DFT results

## BaYCuS3 (barium yttrium copper sulfide) [Cmcm], (011) face
r2SCAN+rVV10 results
γ_surf: 0.74 J m⁻²

## SrBiVO5 (strontium bismuth vanadium oxide) [P-1]
r2SCAN+U results
volume per atom: 15.9 Å^3/atom

## Cs2AgNbTe4 (cesium silver niobium telluride) [Fddd]
r2SCAN+rVV10 results
volume per atom: 40.3 Å^3/atom

## beta-Mn2V2O7 [C2/m], (021) surface
r2SCAN+U results
γ_surf: 0.71 J m⁻²

## wurtzite-stannite Cu2ZnGeS4 [Pmn2_1]
r²SCAN results
volume per atom: 18.5 Å^3/atom

## PdTe (palladium telluride) [P4_2/m], face: (0 0 1)
a learned potential, on slabs that it relaxed and DFT didn't results
weighted surface energy ⟨γ⟩ from the Wulff construction (slabs optimised with an ML potential, not with DFT): 0.76 J m⁻²
Wulff area fraction of the main facet family from slabs relaxed with a machine-learning potential but not with DFT: 28 %
equilibrium morphology flatness from MLFF-optimised slabs without DFT re-optimisation: 1.01
elongation of the equilibrium crystal shape from slabs relaxed with a machine-learned potential rather than DFT: 1
sphericity Ψ of the Wulff construction from slabs optimized with a machine-learned interatomic potential and not with DFT: 0.97
area fraction of {001} facets in the Wulff shape (MLIP-relaxed slabs, no DFT relaxation): 9 %

## ThFeAsN [P4/nmm], carbon interstitial defect (C_i)
r²SCAN results
E_bind (single C interstitial): -2.04 eV
effective volume of one added carbon atom: 4.0 Å^3
change in total magnetization of the cell upon insertion of one C atom: 0.00 μ_B

## Cs8NiAu8I15Br8 [P1]
r2SCAN+rVV10 results
remark: the magnetic order is undecided
maximum local moment m_max: 1.35 μ_B
magnetization: 0.01 T
absolute DOS spin polarization at EF: 53 %
magnetic energy difference ΔE = E_other − EFM (lowest-energy other order): -4 meV per magnetic atom

## V2O5 [Pnma]
HSE06 results
calculated bandgap: 3.56 eV
experiment: V2O5 (Pmmn): band gap = 2.34 eV

## Ca3GaAs3 [Pnma]
HSE06 results
calculated Eg (direct): 1.03 eV
calculated Eg^SOC: 0.95 eV

## Li2Pd [P6/mmm]
r²SCAN results
mass density: 4.82 g cm⁻³
decomposition energy ΔEd (compound minus competing phases): -23 meV/atom
cohesive energy Ec: 2.76 eV atom⁻¹
density of states at the Fermi level: 0.23 per eV per atom

## Sb2O3 [Fd-3m]
r²SCAN results
mass density: 5.37 g cm⁻³
cohesive energy Ec: 4.13 eV atom⁻¹
experiment: density = 5.583 g/cm³ (senarmontite, X-ray); Sb2O3 (phase not stated): cohesive energy = 4.14 eV per atom (heats of formation)

## BaAl2Ti2O8 (barium aluminum titanium oxide) [P-3], (0001) face
r²SCAN results
ionization potential: 5.33 eV

## Zr4InC2Sb [P-6m2]
r²SCAN results
E_f: -0.86 eV atom⁻¹

## Sc4Ti3O12 (scandium titanium oxide) [P-1]
HSEsol results
calculated bandgap: 4.60 eV

## Ag16Zn8CoSn7Te8S24 [Cm], (001) face
r2SCAN+rVV10 results
γ_surf: 0.53 J m⁻²